DFT results

At the DFT-r2SCAN level, hydrogen in an interstitial position (H_i) in cubic diamond (C) (charge +1, C1 but nearly C2 symmetry, local vibrational mode: the 2nd highest of 2) shows a kinetic energy distribution (KED) fraction for the H atom in the defect of 0.71, a fractional contribution to the mode kinetic energy from a C neighbour 1.14 Å away from the H of the defect of 0.14, a fractional contribution to the mode kinetic energy from a C neighbour 1.13 Å away from the H of the defect of 0.13 and an angular deviation from ⟨110⟩ of the motion of the hydrogen atom in the defect of 7 °.

At the DFT-HSE06 level, a molybdenum-for-zirconium substitution (MoZr) in ZrO2 [#29] shows a ZPL of the conduction-band-to-defect transition (initial charge state +1) of 2.93 eV, a lattice reorganization energy λ (e⁻ capture, initial q = +1) of 1.01 eV, a mean energy of the phonons coupled to electron capture by a center of charge +1 of 78 meV, a lower bound on the Huang–Rhys factor S for electron capture in charge state +1 of 12.9, a classical CC-diagram barrier to nonradiative electron trapping by a defect of charge +1 of 0.91 eV and a peak photon energy emitted if electron capture by the +1 charge state is radiative of 1.92 eV.

According to r2SCAN+rVV10, polar orthorhombic (Pca21) HfO2 with La on 12.5% of the cation sites and compensating vacancies on 3.12% of the O sites (stress-free, one quasi-random Hf28La4O62 cell, single domain, axis 1 the long one and 3 along the polarization as counted from fluorite) has a clamped-ion piezoelectric constant e33 of 0.43 C m⁻², an e33 − e33^(0), with e33^(0) the clamped-ion term of -0.76 C m⁻² and a frozen-ion elastic constant C33 of 428 GPa.

According to a collision-limit estimate on ωB97M-V//PBE0-D3(BJ), the gas-phase reaction SiH2(thf) → SiH2 + THF (thf: tetrahydrofuran) (remark: not checked against measurements) has a log10 of an upper bound on the high-pressure rate constant in s⁻¹ at 200 °C of 7.2, a log10 of an upper bound on the high-pressure rate constant in s⁻¹ at 300 °C of 8.9 and a log10 of an upper bound on the high-pressure rate constant in s⁻¹ at 400 °C of 10.2.

At the harmonic transition-state theory on RPBE//rev-vdW-DF2 level, the reaction chain-C6* → CCCCC* + C* on Al/Ni-terminated NiAl(110) (chain-C6: a chain of bare carbon atoms) shows a log10 of the forward rate constant in s⁻¹ at 200 °C of -5.0, a log10 of the forward rate constant in s⁻¹ at 300 °C of -2.1, a log10 of the forward rate constant in s⁻¹ at 400 °C of 0.0 and a log10 kb (s⁻¹ per site, unit coverages) at 300 °C of 1.1.

According to optB88-vdW//rev-vdW-DF2, the conversion of adsorbed CH3C(CH3)N and adsorbed oxygen into adsorbed CH3C(CH2)N and adsorbed OH on Co(0001) (remark: the same calculation in rev-vdW-DF2 missed its lab check) has an E_act vs. separately adsorbed reactants of 1.03 eV.

According to harmonic transition-state theory on RPBE//rev-vdW-DF2, the reaction Ir(C2H4)2(Cp)* → Ir(cyclo[CCHCHCHCH])(C2H4)2* + H* on Ir(111) (remark: the barrier may be too low, as DFT didn't follow the whole path; no saddle, as the path falls straight to the products) has a log10 kb (s⁻¹ per site, unit coverages) at 300 °C of -3.5 and a log10 γ at 300 °C, γ = reaction probability per gas-surface collision of -10.8.

According to DFT-r2SCAN, Mg interstitial in a-GeO2 (in charge state +2, EF = (E_VBM + E_CBM)/2, averaged over the most favourable site per cell) (remark: not checked against measurements; a learned potential made the glass) has a formation energy with μ_Mg = E(bulk Mg) of -3.75 eV and an incorporation energy relative to an isolated Mg atom of -5.46 eV.

According to dielectric-dependent range-separated hybrid r2SCAN, isolated iodine adatom on an unsupported 2H-MoS2 monolayer (remark: such values missed their lab check) has an ε(0/+) − Ev of 0.55 eV, an Ec − ε(0/+) of 2.20 eV, a Fermi-level position of the +1/0 charge-state transition, with the vacuum level as zero of -6.11 eV, an ε(-/0) − Ev of 2.00 eV, an Ec − ε(-/0) of 0.75 eV and a Fermi-level position of the 0/-1 charge-state transition, with the vacuum level as zero of -4.66 eV.

According to LAK on r2SCAN geometries, an O atom (bonded to 1 In and 3 Zn at 1.91 to 2.22 Å) in amorphous InGaZnO_x (In/Ga/Zn molar ratio 1/3/6) (pristine, quenched model 1) (remark: such values missed their lab check; a learned potential made the glass) has an electric quadrupole coupling constant C_Q of the O-17 nucleus of -3.38 MHz.

At the DFT-PBEsol level, wurtzite-structure GaN containing 16.7 at.% zinc and 16.7 at.% silicon relative to total cations ((0001) film, equibiaxial strain +2%, one SQS realization (Ga32Zn8Si8N48), single polarization domain) (remark: the same calculation in r2SCAN+rVV10 missed its lab check) shows an effective piezoelectric coefficient d33,f of a clamped film along the film normal of 2.93 pm/V.

At the HSE06 (relaxed in HSE06) level, N_O in a-In2O3 (O site with original O–In bond lengths of 2.12, 2.15, 2.17 and 2.47 Å, EF at the CBM, referenced to ½N2 and ½O2) (remark: a learned potential made the glass; not checked against measurements, and a related check on crystals missed; one site in one model; includes a lasting rearrangement of the glass) shows a formation energy in charge state +1 of 4.43 eV.

At the DFT (LDA) level, wurtzite GaN with Dy on 8.33% of the cation sites (stress-free, one quasi-random Ga44Dy4N48 cell) (remark: not checked against measurements) shows an a of 3.205 Å and a unit-cell dimension along the c axis of 5.176 Å.

At the DFT-HSE06 level, a hydrogen-for-germanium substitution (HGe) in zinc-blende GeSi [#216] (remark: a charge may not be stable) shows a maximum stable charge state of 1 e and a minimum stable charge state of -2 e.

According to rev-vdW-DF2, WO2Br on the (110) surface of tungsten has a shortest W-W bond length at the adsorbate/surface interface of 2.60 Å, a shortest O-W distance (adsorbate O, surface W) of 2.03 Å, a W–Br bond length in the adsorbate of 2.46 Å and a longest W–O bond in the adsorbed species of 2.19 Å.

At the HSE06 on r2SCAN geometries level, an In atom (bonded to 5 O; 2.80 Å from the defect) at interstitial H (charge +1; as a hydroxyl; nearest metals Ga at 2.6 Å, In at 2.8 Å, Ga at 2.9 Å, Zn at 3.0 Å and Zn at 3.4 Å) in a-InGaZnO4 at a low density of 4.75 g/cm³ (remark: such values missed their lab check, which had only other elements; a learned potential made the glass) shows a ¹¹⁵In quadrupolar coupling constant C_Q of 203 MHz.

At the r2SCAN-D4//ωB97X-D3(BJ) level, the gas-phase dissociative ionization e⁻ + Si(tBu)Cl2 → SiCl2⁺ + tBu + 2 e⁻ (remark: not checked against measurements) shows a thermochemical onset at 0 K of 11.02 eV.

According to DFT-r2SCAN, an In atom (with a share of the trapped electrons; neighbours O at 2.18, 2.23, 2.27, 2.29 and 2.42 Å; nearest metal Ga at 2.64 Å; 2.75 Å from the defect) at interstitial H (charge -1; as a hydroxyl; nearest metals Zn at 2.3 Å, Ga at 2.4 Å, Ga at 2.4 Å, In at 2.8 Å and In at 2.9 Å) in amorphous In-Ga-Zn oxide (In:Ga:Zn = 2:2:1) (remark: a learned potential made the glass; it may ionize in a larger cell; metals trap two of the electrons, and in HSE06 such forms are almost never as stable as charge +1) has a sphere-projected s population difference for the same atom (defective minus defect-free) of 0.08.

At the ωB97X-D3(BJ) level, gaseous Mo(NtBu)2Me⁺ (singlet, cation of: bis(tert-butylimido)(methyl)molybdenum) shows a molybdenum–nitrogen distance (centre to ligand) of 1.694 Å, a molybdenum–carbon distance (centre to ligand) of 2.085 Å, a θ_C-Mo-N of 98 ° and a N–Mo–N valence angle of 109 °.

At the scalar-relativistic MP2 level, a free pair of neutral potassium and rhodium atoms (b = 0 trajectory on the lowest electronic state found, as a function of relative translational energy) (remark: not checked against measurements; far from CCSD(T), as second order isn't enough) shows a minimum approach distance at an energy of 1 eV of 1.720 Å, a minimum approach distance at an energy of 3 eV of 1.635 Å and a minimum approach distance at an energy of 10 eV of 1.474 Å.

At the RPA@PBEsol//r2SCAN+rVV10 level, θ-TaN(0001) with a full layer of NH in the next N sites and adsorbed SiCl4 (1.12 intact molecules per nm²) (remark: not checked against measurements; an idealized termination) shows an electronic adsorption energy ΔE_ads, exothermic negative of -0.33 eV.

At the DFT-PBEsol level, adsorbed S* on the (111) facet of Ag [#225] (stepped (557) without reconstruction, close-packed A step with fourfold microfacet, 14.1 Å terrace width, 8.6 Å of step per S) (remark: not checked against measurements; sensitive to the k-mesh) shows an energy gain on moving from the preferred terrace site to the preferred step site (positive if more stable at the step) of 0.30 eV, a change in step line energy upon S segregation from the terrace to the step edge of -35 meV/Å, a log₁₀ of the step/terrace Boltzmann population ratio per site at 25 °C (lowest-energy site of each, dilute limit) of 5.0, a log₁₀ of the step/terrace Boltzmann population ratio per site at 200 °C (lowest-energy site of each, dilute limit) of 3.2 and a log₁₀ of the step/terrace Boltzmann population ratio per site at 400 °C (lowest-energy site of each, dilute limit) of 2.2.

At the PBE0-D3(BJ)//ωB97X-D3(BJ) level, gaseous B(AsH3) (name: (arsine)boron) (remark: not checked against measurements) shows a vertical IP of 7.04 eV, an adiabatic ionization energy of 6.93 eV, an electron affinity at the fixed neutral geometry of 0.52 eV, an adiabatic EA (anion relaxes to weakly associated fragments) of 0.94 eV and a VDE (anion optimizes to a loose complex of fragments) of 1.17 eV.

At the r2SCAN+rVV10 level, Au_n (n = 2) on O-precovered Ru(0001) (¼ ML O in hcp hollows, 2×2 periodicity) (lowest total energy among the structures sampled, no cluster-surface reaction) (remark: this method missed its lab check; the slab's magnetism may be an artefact) shows an energy gain per atom on clustering of isolated adatoms (positive if clustering is favorable) of 0.07 eV, a reaction energy for cluster(N) → cluster(N−1) + isolated adatom, all adsorbed of 0.15 eV, a formation energy per atom relative to the bulk metal of 0.53 eV and a per-atom atomisation energy of the adsorbed cluster into gas-phase atoms, leaving the clean slab of 3.29 eV.

At the PBE0-D3(BJ)//ωB97X-D3(BJ) (ωB97X-V for some structures) level, the gas-phase reaction MoOF4 + cyclo[OSiH2OSiH2OSiH2OSiH2] → MoO(OSiH2OSiH2OSiH2OSiH2F)F3 (second reactant: a molecular model of a siloxane ring of four Si; surface modeled: silica) (remark: not checked against measurements) shows an enthalpy of activation at 298 K (singlet pathway, from separated reactants) of 21.0 kJ/mol.

According to transition-state theory with Eckart tunneling on r2SCAN-D4//ωB97X-D3(BJ), the gas-phase ligand exchange MoH2Cp2 + AlH3 → MoH3Cp + AlH2Cp (remark: not checked against measurements; in ωB97M-V at 300 °C it's limited by the products' separation, so only an upper bound; needs a change of spin, so may be far slower) has a log10(k∞/cm³ molecule⁻¹ s⁻¹) at 100 °C on the triplet surface of -36.7, a log10(k∞/cm³ molecule⁻¹ s⁻¹) at 200 °C on the triplet surface of -29.9, a log10(k∞/cm³ molecule⁻¹ s⁻¹) at 300 °C on the triplet surface of -25.5 and a log10(k∞/cm³ molecule⁻¹ s⁻¹) at 400 °C on the triplet surface of -22.4.

At the DD-PBE0 on HSE06 geometries level, interstitial Sc in diamond cubic Si [Fd-3m] (charge +1, spin 1, about C3v symmetry, nucleus: Si with 4 Si at 2.32 to 2.35 Å, 4.83 Å from the atom with the most spin, mean of 3 alike) (remark: the ground state is unsure; the isotropic part lacks core polarization) shows a ²⁹Si isotropic hf coupling (Axx + Ayy + Azz)/3 of -8.86 MHz and an anisotropic part b of the silicon-29 hyperfine interaction (where A∥ = a + 2b) of 0.13 MHz.

According to HSE06 on r2SCAN geometries (VASP), Mg_B at the (111) CTB in BP [#216] (rotation twin, charge state -1, relative to the same bulk site on the lower-energy side of the polar boundary) (remark: not checked against measurements; uncertain by about 0.005 eV from the potential step across the fault) has a relative energy of the site in a hexagonally stacked layer 1.0 Å from the fault centre towards the anion-terminated face of -0.090 eV and an E_seg (cubic stacking, 1.6 Å from the fault midplane toward the cation face) of -0.191 eV.

According to transition-state theory on PBEsol, a single Ir adatom at a densely packed step edge of Rh(100) (remark: the same calculation in r2SCAN+rVV10 missed its lab check on barriers) has a k_hop,down per path (T = 25 °C) of 7.2e-16 s⁻¹, a k_hop,down per path (T = 100 °C) of 2.4e-10 s⁻¹, a k_hop,down per path (T = 250 °C) of 0.00049 s⁻¹ and a k_hop,down per path (T = 400 °C) of 1.5 s⁻¹.

According to DD-PBE0 on r2SCAN+rVV10 geometries, rutile TiO2 with 2 Zn for Ti and 4 Ta for Ti in 12 formula units (lowest arrangement found, stress-free, space group Cmm2) (remark: not checked against measurements) has a calculated band-gap energy of 3.8 eV.

According to DD-PBE0 on HSE06 geometries, the oxygen–carbon complex (O_i–C_Si) in β-Si3N4 (q = -1, S = 1/2, approximately C1 symmetry) (remark: this charge is never the stable one) has a total spin population on the C atoms of 0.00 electrons, a total spin population on the N atoms of 0.98 electrons, a total spin population on the O atoms of 0.00 electrons and a total spin population on the Si atoms of 0.02 electrons.

At the r2SCAN+rVV10 level, the etch step Cl2(g) → Cl (held as an anion, near the surface but with no covalent bond to it) + Cl (on 1 S) (Cl2 breaking its Cl-Cl bond) on monolayer WS2 (surface area of 1.39 nm² per cell) shows a Cl-Cl distance at the transition state, a bond that the reaction breaks of 3.12 Å and a lower bound on the barrier's imaginary frequency along the reaction coordinate at the transition state of 100 1/cm.